We ran DFT-r2SCAN on LiZrRhIn (space group F-43m, No. 216) and found that its density ρ is 7.71 g/cm^3, its energy above the convex hull of competing phases is 31 meV atom⁻¹, its atomization energy per atom is 4.38 eV atom⁻¹ and its DOS at EF is 1.03 per eV per atom.